InGaAlN3 (P21, #4), (001) surface, 4.9 Å thick by HSE06@PBE => computed smallest direct gap 2.484 eV
ordered W0.5Mo0.5Se2 (C2/m, #12), sheet, thickness 1 layer by r2SCAN => ionization potential 5.39 eV
sodium chromite (C2/m, #12), substitutional cadmium impurity at the sodium site, 1/8 substitution by PBE => net spin moment of the cell 1.001 μB, largest spin moment on one atom 2.872 μB
lanthanum trihydride (Fm-3m, #225), (110) surface, 11.8 Å thick by LDA => electron affinity 2.22 eV